| Compound | Symmetry | System | Theory | Calculated lowest direct bandgap [eV] |
|---|---|---|---|---|
| LaLuAl2O6 | I-42m | at 1.5 GPa | r2SCAN | 4.376 |
| ordered Cd0.5Zn0.5Te | P3m1 | under 1.5 GPa pressure | HSE06@PBE | 1.674 |